Ca<sub>3</sub>Zn in P-6m2 by r²SCAN+D3(BJ) → volume 35.2 A^3/atom
TiHf<sub>2</sub>NbC<sub>2</sub> in Pm by PBEsol → volume 14.6 A^3/atom
Ba<sub>2</sub>Pt in R-3m by PBEsol → Debye temperature (elastic) 102.0 K
Sc<sub>2</sub>ZrPd<sub>2</sub>Pt in Immm by BEEF-vdW (remark: doubtful: the cell and its end members may not have kept one structure) → ΔH<sub>mix</sub> relative to Sc<sub>2</sub>ZrPt<sub>3</sub> (Immm) and Sc<sub>2</sub>ZrPd<sub>3</sub> (Immm) 11.52 meV atom⁻¹
Li<sub>2</sub>BiSbSe<sub>4</sub> in P2/m by PBEsol → frequency of the lowest Γ-point optical mode (negative values denote imaginary frequencies) 47.68 1/cm
calcium orthostannate in Pbam, biaxial ε<sub>∥</sub> = -1.5%, (001) plane by PBEsol → frequency of the lowest Γ-point optical mode (negative values denote imaginary frequencies) 106.9 1/cm
dicesium hexachloroplutonate in P-3m1, biaxial ε<sub>∥</sub> = +1.6%, (11-20) plane by PBEsol → magnetic moment per atom 0.44 μB per atom
ZrTi<sub>3</sub>Se<sub>8</sub> in Cm by GFN1-xTB (tight binding) → bulk modulus B<sub>0</sub> 61 GPa
Cd<sub>2</sub>Be<sub>2</sub>S<sub>3</sub>Se in R3m, under uniaxial strain of -1% in the [1-100] direction by MACE-MPA-0 (machine-learned potential) → volume 20.8 A^3/atom
rocksalt barium telluride, biaxial ε<sub>∥</sub> = +1.5%, (001) plane by PET-MAD-S 1.6+D3(BJ) (machine-learned potential) → total energy per atom referenced to zero strain 4.968 meV atom⁻¹, ⟨σ<sub>∥</sub>⟩ (tension positive) 1.156 GPa
YNi2In4 in I4/mmm by PBEsol → frequency of the lowest Γ-point optical mode (negative values denote imaginary frequencies) 24.98 1/cm, c-axis resistivity due to electron-phonon scattering at 300 K 67.66 μΩ-cm, electron-phonon mass enhancement parameter λ 0.596, 300 K electron mean free path 3.167 nm
t-zirconia by GW (G0W0@PBEsol) → computed smallest valence-to-conduction band gap at the same k-point 5.794 eV [observed: ZrO2 (tetragonal, P42/nmc): smallest direct gap = 5.87 eV (film, nanostructure, 5 nm layers in Al2O3 nanolaminate, Al2O3 absorption subtracted, optical transmission and reflection)]
Al<sub>2</sub>SeS in Pmn2<sub>1</sub> by r²SCAN+D3(BJ) (remark: doubtful) → electron band mass 1.12 m_0
BaRhZn<sub>2</sub> in R-3m by r²SCAN+SOC (remark: doubtful) → average band velocity magnitude at E<sub>F</sub> 4.097 10⁵ m/s
Nb<sub>8</sub>V in I4/mmm by GFN1-xTB (tight binding) → arithmetic mean of the Voigt and Reuss shear moduli 43.09 GPa, Young's modulus (Voigt–Reuss–Hill average) 114.2 GPa, C<sub>11</sub> 152.3 GPa, C<sub>12</sub> 91.18 GPa, C<sub>13</sub> 91.12 GPa, C<sub>33</sub> 131.9 GPa
Ga<sub>7</sub>P<sub>4</sub>As<sub>2</sub>Sb in R3m by AK13 → electron band mass 0.24 m_0